First-principles data

- C1 Nb2(010) [Pnma], 4.6 Å thick film: HSE06 computed band gap 0.00 eV; vs expt.: bulk NbC0.5 (alloy, orthorhombic): band gap = 0 eV (a metal, no gap)
- Ir3 Ru2 Zn1(110) [P4/mmm], 7.6 Å thick film: r2SCAN+SOC DOS near E_F (about ±0.2 eV) 1.063 states/eV per atom
- Co1 Ni3 Sc4 [P4/mmm], Fe_Ni center (site 2 of 2), 1 in every 12 substituted: MS-B86bl DOS near E_F (about ±0.4 eV) 0.586 states/eV per atom, spin polarization near the Fermi level 3.20 %, largest on-site spin moment 0.953 Bohr magnetons
- Y2CrAgC [P4/mmm], neutral Cr vacancy, 30-atom cell: r2SCAN DOS near E_F (about ±0.4 eV) 0.474 states/eV per atom, spin polarization near the Fermi level -8.04 %, net spin magnetisation per cell 10.41 Bohr magnetons, largest on-site spin moment 2.510 Bohr magnetons
- NaAg2Cl3 [I4/mmm], (100) surface, 5.8 Å film: HSE06 surface formation energy 0.31 J/m²
- Ba1 Ga2 Ni3(100) [P-1], 8.2 Å thick film: PBEsol surface formation energy 1.23 J/m²
- BaFe2Si2 [I4/mmm], (101) surface, 3.8 Å film: r2SCAN magnetization M 0.78 μB/atom
- Cd4 Mn1 Se4 Te1 [I-4]: r2SCAN largest on-site spin moment 4.453 Bohr magnetons
- Mo1 S8 Ti1 V2 [Pmm2], neutral Mo_V center (site 1 of 2), cell size N_atoms = 24: vdW-DF-cx DOS near E_F (about ±0.4 eV) 0.587 states/eV per atom, spin polarization near the Fermi level 0.07 %, net spin magnetisation per cell 0.516 Bohr magnetons, largest on-site spin moment 0.186 Bohr magnetons
- La3AgAl3Ge2 [P-62m]: r2SCAN computed band gap 0.00 eV
- Ni2 Sc1 Zr2(101) [P4/mbm], 10.4 Å thick film: vdW-DF3-opt2 E_vac − E_F 3.75 eV
- Be1 Br3 Cs1(010) [Cmc21], 21.4 Å thick film: r2SCAN nearest-neighbor distance averaged over all atoms 2.469 Å, minimum nearest-neighbour distance 2.133 Å